gaseous CoCl2(NH2) (name: amidodichlorocobalt) was studied in PBE0-D3(BJ)//ωB97X-D3(BJ) (remark: not checked against measurements; not a one-electron transition, so may not be a spectrum's first strong band), where its vertical detachment energy of the anion equals 3.63 eV.

an extra Cd atom in organosilicate glass (SiCOH) with two methyl groups to three Si (charge 0, mean over cells) was studied in r2SCAN (remark: the glass is a bond-switching model), where its Q<sub>Bader</sub>(Cd) at the initial minimum of the migration path equals 0.09 e, its total spin moment at the initial state (IS) of the hop equals 0 μ_B, its Cd nearest-neighbor distance before migration equals 3.10 Å and its strain energy of the glass in the initial state of migration equals 0.02 eV.